DFT results

* a-SiO2 (4.1 OH/nm²), N atom (in a molecule with no bond to the surface; bonded to 2 C and Ta; accepting an H bond from O) of intact adsorbed Ta(NMe2)5, adsorbed at an areal density of 0.69/nm²: r2SCAN+rVV10 (remark: one small patch, and a learned potential made the glass; the surface is metastable, as it has a lower form; at best metastable, as a reacted form is lower) nitrogen–carbon bond length 1.47 Å, nitrogen–tantalum bond length 2.06 Å, d(H···A) of the H-bond accepted from O 1.68 Å, vertical distance above the highest heavy atom of the adsorbate-free surface 1.8 Å